## PdCoIr2Si8 in Cmmm
GGA-PBE results
remark: doubtful: it includes the strain energy of another functional's geometry
PdCo₃Si₈–PdIr₃Si₈ mixing energy (Cmmm endmembers as reference): 8.421 meV/atom